DFT results

We ran DFT-HSE06 on a Ga atom (bonded to 3 N at 1.87 to 1.89 Å; 2.3 Å from the defect's centre; 1.0 Å into the GaN from the interface at the Ga face (0001) of GaN) at an O vacancy (charge +2; 1.2 Å into the amorphous SiO2 from the interface at the Ga face (0001) of GaN) in a stack of SiO2 on the polar faces of GaN (remark: one small model of the interface; atoms move off their sites) and found that its intrinsic-atomic-orbital (IAO) charge of Ga (ground state) is 0.98 e.
We ran harmonic transition-state theory on rev-vdW-DF2 on decomposition of adsorbed CCCC to adsorbed CCC and adsorbed atomic carbon on Al/Ni-terminated NiAl(110) (remark: this method missed its lab check on barriers) and found that its log10 of the forward rate constant in s⁻¹ (200 °C) is -2.7, its log10 of the forward rate constant in s⁻¹ (300 °C) is -0.1, its log10 of the forward rate constant in s⁻¹ (400 °C) is 1.8 and its log10 of the backward rate constant in s⁻¹ (300 °C, per site at unit coverages) is 0.6.
We ran DFT-r2SCAN on H bound to the N vacancy in NTi (Fm-3m) (nearest neighbors of H: 6 Ti) and found that its Bader charge of H is -0.85 e and its Bader volume of H is 7.1 Å³.
When a surface Mo atom (bonded to O and 10 Mo, and to C of the adsorbate; 1.0 Å below the adsorbate-free surface's top heavy atom) beside reacted AlEt3 (split into C4H10Al (on O) and C2H5 (on Mo)) on half-monolayer (2×1) phase of O in triply coordinated sites on Mo(110) (adsorbate coverage of 0.89 per nm²) is calculated with r²SCAN+rVV10 (remark: other products may be lower), the bond length Mo-O is 2.07 Å, the shortest bond length Mo-Mo is 2.56 Å, the longest bond length Mo-Mo is 3.25 Å and the bond length Mo-C (to the adsorbate) is 2.28 Å.
When the CH$_{2}$C(C)C(C)CH adsorbate on Ru(10-11) is calculated with RPBE//rev-vdW-DF2 (remark: the same calculation in rev-vdW-DF2 missed its lab check), the formation energy (against CH4(g) and H2(g)) is 7.71 eV.
When the Y$_\text{Ce}$ defect in cubic CeO$_{2}$ is calculated with r²SCAN with HSE06 band edges (remark: r2SCAN misplaces the host's 4f levels; less sure for a partly filled d or f shell; the host's gap may be too narrow; the carriers probably lie mostly on the host's atoms; this method missed its lab check), the transition level above valence band (+2/+1) is 0.84 eV, the transition level below conduction band (+2/+1) is 2.79 eV, the transition level above valence band (+1/-1) is 0.89 eV and the transition level below conduction band (+1/-1) is 2.74 eV.
When an O atom (neighbours In at 2.11 Å (which has 5 O), In at 2.14 Å (6 O), In at 2.18 Å (6 O), In at 2.31 Å (4 O); 2.59 Å from the defect) at an O vacancy (charge 0; the missing O was bonded to 4 In; nearest metals In at 1.9 Å, In at 2.0 Å, In at 2.6 Å, In at 2.6 Å and In at 3.6 Å) in amorphous In-Ga-Zn oxide (In:Ga:Zn = 3:1:1) (1 eV broadening, energy scale calibrated to ZnO's measured peak) is calculated with LAK with a full core hole on r²SCAN geometries (remark: such values missed their lab check; a learned potential made the glass), the onset of the O K-edge absorption (where the cross-section reaches 0.25 Mb) is 531.42 eV, the centroid of the O K-edge absorption (over 528 to 548 eV) is 538.36 eV, the peak energy of the O K-edge absorption (1st of 3 peaks) is 534.0 eV, the peak energy of the O K-edge absorption (2nd of 3 peaks) is 536.7 eV and the peak energy of the O K-edge absorption (3rd of 3 peaks) is 539.1 eV.
When the etch step (*O)(*Si)(*SiH)SiH + HCl(g) → (*O)(*Si)SiHCl + *SiH2 (HCl breaking the Si-Si dimer bond; O inserted in one of its back bonds) on H-terminated Si(100)-(2×1), one H per dimer atom (surface area of 1.18 nm² per cell) is calculated with transition-state theory on RPBE//r²SCAN+rVV10 (remark: r2SCAN+rVV10 missed its lab check on barriers), the log10 of the rate of crossing the barrier in s⁻¹ (from the gas at 1 Torr, per free site, 25 °C) is -23.9, the log10 of the rate of crossing the barrier in s⁻¹ (from the gas at 1 Torr, per free site, 250 °C) is -12.2 and the log10 of the rate of crossing the barrier in s⁻¹ (from the gas at 1 Torr, per free site, 600 °C) is -5.9.
When an isolated pair of neutral Be and Mn atoms (lowest electronic state found, spin-unrestricted) is calculated with scalar-relativistic r²SCAN, the net number of unpaired spins (0.35 Å apart) is 1, the net number of unpaired spins (0.4 Å apart) is 1, the net number of unpaired spins (0.45 Å apart) is 1, the net number of unpaired spins (0.5 Å apart) is 1, the net number of unpaired spins (0.6 Å apart) is 1 and the net number of unpaired spins (0.7 Å apart) is 1.
When the CoSi$_{2}$(111) slab with one Ga atom substituted at the Co site 3.8 Å below its Si-terminated surface is calculated with BEEF-vdW on rescaled rev-vdW-DF2 geometries (remark: the same calculation in rev-vdW-DF2 missed its lab check on pure metals; the thin clean slab is slightly more stable with its upper planes slid), the substitution energy (Ga taken from gaseous GaH3 minus 3/2 H2, Co returned to ferromagnetic solid Co) is 0.99 eV.
When a freestanding (111)-oriented HfO$_{2}$ thin film 8 cation layers thick, cut from the ferroelectric orthorhombic Pca2_1 phase (P$_{s}$ along c, 1 × (OH⁻ on the + face, H⁺ on the − face) adsorbed per cell of area 45 Å²) is calculated with r²SCAN+rVV10 (remark: not checked against measurements), the surface energy (mean of both faces, relative to the crystal and free H2O at 0 K) is 1.28 J/m2, the energy relative to the bulk monoclinic (P21/c) phase and free H2O at 0 K is 269.9 meV per cation, the energy of the crystal that it was cut from relative to the bulk monoclinic (P21/c) phase is 44.8 meV per cation and the energy change from the bare film (per pair of charges put on the faces, taking up H2O, negative if favorable) is -3.346 eV.
We ran optB88-vdW//rev-vdW-DF2 on Ni(CH$_{2}$CHCH$_{2}$)_ads → Ni(CH$_{2}$CCH$_{2}$)_ads + H_ads on silicon-terminated NiSi$_{2}$(111) (remark: the same calculation in rev-vdW-DF2 missed its lab check; the barrier may be too low, as DFT didn't follow the whole path) and found that its activation barrier from the adsorbed reactant is 1.74 eV.
We ran DFT-r2SCAN on interstitial O in amorphous In-Ga-Zn oxide (In:Ga:Zn = 3:1:2) (at a site where it rests at charge 0 as a peroxide ion, with O bonded to Ga at 1.89 Å, In at 2.25 Å, and O bonded to In at 2.29 Å, In at 2.31 Å, Fermi level at the conduction band minimum, against ½O2) (remark: a learned potential made the glass; not checked against measurements, and a related check on crystals missed; one site in one model) and found that its formation energy (charge 0) is 0.59 eV and its formation energy (charge -2) is -0.56 eV.
We ran r²SCAN+rVV10 on the etch step (*Ge)2GeCl2 → the surface without it + GeCl2(g) (GeCl2 leaving; once the site has reacted with 1 Cl2) on Cl-terminated Ge(100)-(2×1), one Cl per dimer atom (surface area of 1.28 nm² per cell) (remark: not checked against measurements; includes the strain of a crowded layer) and found that its reaction energy (to the adsorbed products, before desorption) is 0.66 eV.
When P migration by the interstitial mechanism in wurtzite BeO (P63mc) (path: the lowest for long-range travel, charge -1) is calculated with DFT-PBEsol (remark: a rival form or path lies close; not checked against measurements), the migration volume (positive if pressure raises the barrier) is 1.3 Å³, the slope of the migration barrier with tensile biaxial strain in the (001) plane is -69 meV/%, the slope of the migration barrier with tensile strain under uniaxial stress along [100] (minimum over orientations) is -64 meV/% and the slope of the migration barrier with tensile strain under uniaxial stress along [100] (maximum over orientations) is -4 meV/%.
We ran r²SCAN+rVV10 on Pca2₁ ZrO$_{2}$ with 18.8% Al on cation sites, compensated by vacancies on 4.69% of O sites (unstressed, disorder represented by a single Zr$_{26}$Al$_{6}$O$_{61}$ quasirandom cell) (remark: the polar phase is strongly distorted) and found that its mean static permittivity (at fixed strain) is 25.5, its static permittivity along the long axis a (at fixed strain) is 19.7, its static permittivity along b (at fixed strain) is 26.0 and its static permittivity along the polar axis c (at fixed strain) is 30.9.
We ran r²SCAN+rVV10 on one HCl molecule in low-density amorphous SiO$_{2}$ (remark: not checked against measurements; the glass is a bond-switching model) and found that its solution energy at the lowest site (from the free gas, negative if bound, median over 5 cells) is -0.40 eV and its solution energy at the lowest site with zero-point energy (from the free gas, negative if bound, median over 5 cells) is -0.35 eV.
We ran CCSD(T)//ωB97X-D3(BJ) on the gas-phase dissociative electron attachment e⁻ + SiH2=NH → SiH2 + NH⁻ (parent molecule: silanimine) (remark: not checked against measurements) and found that its thermochemical threshold energy at 0 K is 4.32 eV.
When the reaction Mo(OH)Cl4* + H* → MoCl4* + H2O* on Si-terminated hexagonal MoSi2(10-11) is calculated with optB88-vdW//rev-vdW-DF2 (remark: this method puts whole depositions too far uphill; the surface itself rearranges), the reaction energy (each species adsorbed separately) is 1.19 eV.
When dissociative electron ionisation of an isolated WBr$_{2}$ molecule giving neutral WBr, Br⁺ and 2 outgoing electrons is calculated with ωB97M-V//ωB97X-D3(BJ) (remark: not checked against measurements), the thermochemical threshold energy at 0 K is 15.56 eV.
When a Si dangling bond (backed by three Si, a centre of the Pb family) near the interface of nitrided SiO$_{2}$ on Si(001) (1.0 Å from interface 1 on the Si side) is calculated with DFT-HSE06 (remark: one site in one model; one charge is only metastable; this method failed its lab check), the vertical level above valence band of Si (charge +1 to 0) is -0.08 eV, the relaxation energy after the vertical transition (charge +1 to 0) is 0.14 eV and the mass-weighted displacement ΔQ between the charge states (+1/0) is 1.2 amu^½ Å.
We ran rev-vdW-DF2 on BH$_{3}$(ads) → BH$_{2}$(ads) + H(ads) on Rh(111) at a Cl precoverage of 7.0 nm⁻² (in-plane cell area 1.01 nm²) (remark: not checked against measurements) and found that its reaction energy (each species adsorbed separately) is -0.32 eV.
We ran DLPNO-CCSD(T)/CBS//B3LYP-D4 plus ωB97M-V/SMD solvation on the aqueous reaction HF + GeHF2(GeH3) → GeHF3 + GeH4 (undissociated molecules at 1 mol/L in pure water, no explicit solvent) (remark: checked against only a few measurements; the continuum hydrates HF too weakly) and found that its Gibbs energy of reaction at 25 °C is -22.1 kJ/mol.
We ran DFT-HSE06 on the H$_\text{i}$ defect in GaInO$_{4}$Zn (P2/m) (ordered cation arrangement, most stable configuration along its hopping path) (remark: a rival form or path lies close; not checked against measurements) and found that its relaxation volume (charge +1, Fermi level at the valence band top) is 6.1 Å³ and its relaxation volume (charge +1, Fermi level at the conduction band bottom) is 9.8 Å³.
We ran transition-state theory on ωB97M(2)//PBE0-D3(BJ) on the gas-phase reaction GeMe3(NHiPr) → GeHMe3 + HN=CMe2 (remark: not checked against measurements) and found that its log10 of the high-pressure rate constant in s⁻¹ (200 °C) is -20.4, its log10 of the high-pressure rate constant in s⁻¹ (300 °C) is -14.6 and its log10 of the high-pressure rate constant in s⁻¹ (400 °C) is -10.4.
When O vacancy with added N near the amorphous Al$_{2}$O$_{3}$/amorphous In$_{3}$GaZn$_{2}$O$_{8}$ interface (0.6 Å into the a-In$_{3}$GaZn$_{2}$O$_{8}$ from interface 2) is calculated with HISS (remark: one site in one model; a lower structure may be missing; not checked against measurements), the binding energy (positive if bound) relative to a free N atom (Fermi level at the CBM of amorphous In3GaZn2O8) is 5.89 eV.
We ran transition-state theory on HSE06-D3(BJ)//r²SCAN+rVV10 on the reaction MoCl5 → MoCl4* + Cl* at a full inhibitor layer of methanesulfonic acid (bound by MeSO3H + OH* → CH3SO3* + H2O; 3.6 per nm²), less one molecule per cell, on amorphous Al2O3 with 7.2 OH per nm² (1.11 nm² cell, gas at 10 Pa) (remark: not checked against measurements; an unconfirmed saddle; one patch of a glass that a learned potential made; the slab has a lower form; with estimated vibrations) and found that its log10 of the rate constant of the reaction from the adsorbed state in s⁻¹ (400 °C) is 7.9.
We ran HSE06 on r²SCAN+rVV10 geometries on the 4-layer hexagonal (4H) form of GdScO$_{3}$ (unstressed) (remark: not checked against measurements; the 4H hexagonal cell's phonons weren't tested) and found that its energy relative to the perovskite phase is 471.3 meV per formula unit.
When monoclinic (P21/c) HfO2 with Mg on 3.12% of the cation sites and compensating vacancies on 1.56% of the O sites (clamped to the polar phase's (111) plane at +1% biaxial strain, in its own lowest orientation, one quasi-random Hf31MgO63 cell) is calculated with r²SCAN+rVV10, the mean Born effective charge of Mg is 2.28 e, the mean Born effective charge of Hf is 5.13 e and the mean Born effective charge of O is -2.56 e.
We ran DFT-r2SCAN on an O atom (bonded to 1 Ga and 2 Zn; 3.68 Å from the defect) at an O vacancy (charge +2; the missing O was bonded to 1 Ga and 2 Zn; nearest metals Ga at 1.8 Å, Zn at 2.1 Å, Zn at 2.2 Å, Ga at 3.2 Å and Zn at 3.5 Å) in amorphous gallium-zinc oxide (1:1 Ga:Zn) (remark: such values missed their lab check; a learned potential made the glass) and found that its quadrupole coupling C_Q of ¹⁷O is 4.29 MHz and its field-gradient asymmetry η is 0.33.
We ran DFT-r2SCAN on an O atom (bonded to 2 In and 2 Zn; 3.24 Å from the defect) at interstitial H (charge -1; as H on metal; nearest metals Ga at 1.8 Å, In at 2.0 Å, Zn at 2.5 Å, In at 3.1 Å and Ga at 3.2 Å) in amorphous In-Ga-Zn-O (In:Ga:Zn = 2:1:1) (remark: such values missed their lab check; a learned potential made the glass; usually not the lowest form at this charge; the sign means little, as η is near 1) and found that its quadrupole coupling C_Q of ¹⁷O is 1.81 MHz and its field-gradient asymmetry η is 0.98.
When the S$_\text{O}$ defect in bixbyite In$_{2}$O$_{3}$ (Ia-3) (charge +3, spin 1/2, about C1 symmetry, nucleus: In with 5 O at 2.07 to 2.20 Å and 1 S at 2.61 Å, 2.61 Å from the atom with the most spin) is calculated with DFT-HSE06 (remark: this charge is never the stable one; the isotropic part lacks core polarization), the principal ¹¹⁵In hyperfine value (smallest in size) is -70.9 MHz, the principal ¹¹⁵In hyperfine value (middle in size) is -72.3 MHz and the principal ¹¹⁵In hyperfine value (largest in size) is -76.2 MHz.